tetragonal Mo<sub>2</sub>EuGe<sub>2</sub>N [P4/mmm, tetragonal] / r2SCAN / nearest-neighbour Mo–N distance: 2.08 Å / nearest-neighbour Ge–Ge distance: 2.44 Å / nearest-neighbour Eu–N distance: 2.85 Å
tetragonal Nb<sub>3</sub>Ti [P4/mmm, tetragonal] / r2SCAN / nearest-neighbour Nb–Nb distance: 2.83 Å / nearest-neighbour Ti–Nb distance: 2.87 Å